formula	symmetry	method	remark	HSE06 mean altermagnetic band splitting [eV]
Fe2O5P	I41md	a study of an altermagnet's splitting in HSE06 (with r2SCAN's k-mesh correction)	-	0.297
MoMnSr2O6	P21/c	a test of r2SCAN+U's magnetic order (no splitting calculated)	-	0.000
CrTcSbO6	P-421m	a study of an altermagnet's splitting in HSE06 (with r2SCAN+U's k-mesh correction)	from a coarse k-mesh	0.022
Ni2AgF6	P21/c	a study of an altermagnet's splitting in HSE06 (with r2SCAN's k-mesh correction)	from a coarse k-mesh	0.030
FeCl2	Cmc21	a test of r2SCAN+U+rVV10's magnetic order (no splitting calculated)	-	0.000
MoKF3	I4/mcm	a test of r2SCAN's magnetic order (no splitting calculated)	-	0.000
Fe3Mn2F15	C2	a test of r2SCAN+U's magnetic order (no splitting calculated)	-	0.000
MnSbO4	I41md	a test of r2SCAN+U's magnetic order (no splitting calculated)	-	0.000
KPd2F5	Imma	a study of an altermagnet's splitting in HSE06 (with r2SCAN's k-mesh correction)	from a coarse k-mesh	0.037
Co2PO5H	Cc	a study of an altermagnet's splitting in HSE06 (with r2SCAN's k-mesh correction)	from a coarse k-mesh	0.078
Ag2CsF5	I41md	a study of an altermagnet's splitting in HSE06 (with r2SCAN+rVV10's k-mesh correction)	-	0.033
Th2FeS5	C2/c	a study of an altermagnet's splitting in HSE06 (with r2SCAN's k-mesh correction)	-	0.055
CrLi2F6	P42/mnm	a test of r2SCAN+U's magnetic order (no splitting calculated)	-	0.000
trirutile Ta2CoO6	-	a test of r2SCAN+U's magnetic order (no splitting calculated)	-	0.000
FeAgNa2Cl6	P21/c	a test of r2SCAN+U+rVV10's magnetic order (no splitting calculated)	-	0.000
MnZnSi2O6	C2/c	a test of r2SCAN+U's magnetic order (no splitting calculated)	-	0.000
GaFe2O4	Imma	a test of r2SCAN+U's magnetic order (no splitting calculated)	-	0.000
CuNiTe2O6	P21/m	a study of an altermagnet's splitting in HSE06 (with r2SCAN's k-mesh correction)	from a coarse k-mesh	0.073
MnPr2BaS5	I4/mcm	a test of r2SCAN's magnetic order (no splitting calculated)	-	0.000
Fe2ScF9	P-3m1	a test of r2SCAN+U's magnetic order (no splitting calculated)	-	0.000
Fe2LiBr6	Pnnm	a test of r2SCAN+U+rVV10's magnetic order (no splitting calculated)	-	0.000
La2MgIrO6	P21/c	a test of r2SCAN's magnetic order (no splitting calculated)	-	0.000
IrPdKF7	C2/c	a study of an altermagnet's splitting in HSE06 (with r2SCAN's k-mesh correction)	from a coarse k-mesh	0.029
FeSbO4	P-421m	a test of r2SCAN+U's magnetic order (no splitting calculated)	-	0.000
CoICl	Pna21	a study of an altermagnet's splitting in HSE06 (with r2SCAN's k-mesh correction)	from a coarse k-mesh	0.031
MnNaO2	Cmmm	a study of an altermagnet's splitting in HSE06 (with r2SCAN's k-mesh correction)	from a coarse k-mesh	0.062
CoK3F6	P21/c	a test of r2SCAN+U's magnetic order (no splitting calculated)	-	0.000
MnF3	C2/c	a test of r2SCAN+U's magnetic order (no splitting calculated)	-	0.000
HfFeF6	Immm	a test of r2SCAN+U's magnetic order (no splitting calculated)	-	0.000
FeCuKF6	Cc	a test of r2SCAN's magnetic order (no splitting calculated)	-	0.000
NaRuF4	Fdd2	a test of r2SCAN's magnetic order (no splitting calculated)	-	0.000
CuKO2	Cmcm	a test of r2SCAN's magnetic order (no splitting calculated)	-	0.000